When orthorhombic Zr2HfCN2 (space group Imm2) ([010]–[100] shear strain: +1.8%) is calculated with SevenNet-0 (machine-learned potential), the total energy per atom referenced to zero strain is 1.205 meV atom⁻¹ and the shear stress is 1.730 GPa.